Calculations on Ag₃AuF₁₂(11̄0) surface (P1̄) (top layer F, then F and F) with r2SCAN yield a surface formation energy of 0.25 J/m2.
With r2SCAN, we obtain for a (101̄0) slab of Pr₃WO₆(BO₃) (P6₃) (top layer 2 O, then O) a surface formation energy of 1.24 J/m2.
With r2SCAN, we obtain for SrAgAsO₄(112) surface (Cmcm) (top layer O, then O) a surface formation energy of 0.54 J/m2.
With r²SCAN+rVV10, we obtain for BiInTe₂(0001) surface (R3̄m) (top layer a half layer of In, then Te) a surface formation energy of 0.35 J/m2.
With r²SCAN+rVV10, we obtain for the (010) surface of Ba2YGaTe5 (Cmc21) (ending in half a plane of Te over Te) a surface formation energy of 0.46 J/m2.
With r2SCAN, we obtain for HfZr₅N₆(010) surface (C2/m) (top layer Zr₂N₂, then HfZrN₂) a surface formation energy of 2.75 J/m2.
With r²SCAN+U, we obtain for CoNb₂O₆(110) surface (Pbcn) (top layer O, then O and CoNb) a surface formation energy of 1.05 J/m2.
Calculations on BaZrV₂O₈(0001) surface (P3̄m1) (top layer a half layer of Ba, then O) with r2SCAN yield a surface formation energy of 0.54 J/m2.
Calculations on the (001) surface of LuTa3O9 (P21/m) (ending in 2 O over Lu) with r2SCAN yield a surface formation energy of 1.72 J/m2.
With r2SCAN, we obtain for antiferroelectric KCN(100) surface (top layer a half layer of KCN, then KCN) a surface formation energy of 0.19 J/m2.
Calculations on ordered Mg₀.₇₅Cd₀.₂₅Te(001) surface (P4̄m2) (top layer a half layer of Cd, then Te) with r²SCAN+rVV10 yield a surface formation energy of 0.47 J/m2.
Calculations on CoPd₃(100) surface (P4/mmm) (top layer a half layer of Pd, then CoPd) with r2SCAN yield a surface formation energy of 1.78 J/m2.
With r2SCAN, we obtain for α-MoSi₂(110) surface (top layer MoSi₂, then MoSi₂) a surface formation energy of 2.30 J/m2.
With r2SCAN, we obtain for Fe₄Ir(100) surface (I4/m) (top layer Fe, then Fe and Ir) a surface formation energy of 2.55 J/m2.
Calculations on CuI(0001) surface (P3̄m1) (top layer I, then Cu) with r²SCAN+rVV10 yield a surface formation energy of 0.14 J/m2.
Calculations on LaCo₂As₂(103) surface (I4/mmm) (top layer Co, then As) with r2SCAN yield a surface formation energy of 0.82 J/m2.